{"formula": "Rb4BeSb2", "sg": "No. 166", "xc": "r²SCAN+rVV10 shifted to the HSE06 gap", "refractive index at long wavelengths": 2.25, "electronic permittivity": 5.05, "refractive index at 589 nm": 2.71, "birefringence at long wavelengths": 0.369, "birefringence at 589 nm": 0.753, "onset of direct absorption at 1 per μm [eV]": 2.28}
{"formula": "copper(I) tetracyanoborate (CuBC4N4)", "sg": "No. 215", "xc": "r²SCAN shifted to the HSE06 gap", "refractive index at long wavelengths": 1.75, "electronic permittivity": 3.07, "refractive index at 589 nm": 1.80, "Abbe number": 22, "onset of direct absorption at 1 per μm [eV]": 4.99, "calculated onset above band gap [eV]": 0.15}
{"formula": "TlAuBr6", "sg": "No. 2", "xc": "r²SCAN+rVV10 shifted to the HSE06 gap", "refractive index at long wavelengths": 2.41, "electronic permittivity": 5.80, "refractive index at 589 nm": 2.94, "birefringence at long wavelengths": 0.805, "birefringence at 589 nm": 1.476, "onset of direct absorption at 1 per μm [eV]": 2.23}
{"formula": "Li3Tl3CdBr8", "sg": "R-3m", "xc": "r²SCAN+rVV10 shifted to the HSE06 gap", "refractive index at long wavelengths": 2.04, "electronic permittivity": 4.15, "refractive index at 589 nm": 2.11, "birefringence at long wavelengths": 0.105, "birefringence at 589 nm": 0.124, "Abbe number": 19}
{"formula": "half-Heusler NbIrGe", "sg": "No. 216", "xc": "r²SCAN shifted to the HSE06 gap", "refractive index at long wavelengths": 4.12, "electronic permittivity": 17.0, "refractive index at 589 nm": 5.24, "onset of direct absorption at 1 per μm [eV]": 1.97, "calculated onset above band gap [eV]": 0.67, "onset of direct absorption at 10 per μm [eV]": 2.31}
{"formula": "BeTe", "sg": "F-43m", "xc": "r²SCAN shifted to the HSE06 gap", "refractive index at long wavelengths": 2.59, "electronic permittivity": 6.69, "refractive index at 589 nm": 2.73, "Abbe number": 16, "onset of direct absorption at 1 per μm [eV]": 4.48, "calculated onset above band gap [eV]": 1.79, "observed": "refractive index 2.65 (at 589 nm), electronic permittivity 7 (zinc blende, 298 K, infrared reflection)"}
{"formula": "Ba4MgU3O12", "sg": "C2/m", "xc": "r²SCAN+U shifted to the HSE06 gap", "refractive index at long wavelengths": 2.06, "electronic permittivity": 4.23, "refractive index at 589 nm": 2.12, "birefringence at long wavelengths": 0.066, "birefringence at 589 nm": 0.050, "onset of direct absorption at 1 per μm [eV]": 1.79}
{"formula": "Ca2Al2Sn2O9", "sg": "Pbcn", "xc": "r²SCAN shifted to the HSE06 gap", "refractive index at long wavelengths": 1.79, "electronic permittivity": 3.19, "refractive index at 589 nm": 1.81, "birefringence at long wavelengths": 0.037, "birefringence at 589 nm": 0.039, "Abbe number": 47}
{"formula": "MgTiNi2Bi2", "sg": "No. 122", "xc": "r²SCAN shifted to the HSE06 gap", "refractive index at long wavelengths": 5.06, "electronic permittivity": 25.6, "refractive index at 589 nm": 4.33, "birefringence at long wavelengths": 0.019, "birefringence at 589 nm": 0.205, "onset of direct absorption at 1 per μm [eV]": 0.79}
{"formula": "CuGeON", "sg": "No. 26", "xc": "r²SCAN shifted to the HSE06 gap", "refractive index at long wavelengths": 2.16, "electronic permittivity": 4.68, "refractive index at 589 nm": 2.27, "birefringence at long wavelengths": 0.214, "birefringence at 589 nm": 0.302, "onset of direct absorption at 1 per μm [eV]": 3.16}
{"formula": "TlPmMgBr6", "sg": "No. 163", "xc": "r²SCAN+rVV10 shifted to the HSE06 gap", "refractive index at long wavelengths": 1.90, "electronic permittivity": 3.60, "refractive index at 589 nm": 1.95, "birefringence at long wavelengths": 0.016, "birefringence at 589 nm": 0.016, "Abbe number": 23}
{"formula": "Ba3GdScS6", "sg": "No. 167", "xc": "r²SCAN+rVV10 shifted to the HSE06 gap", "refractive index at long wavelengths": 2.33, "electronic permittivity": 5.43, "refractive index at 589 nm": 2.47, "birefringence at long wavelengths": 0.115, "birefringence at 589 nm": 0.176, "Abbe number": 11}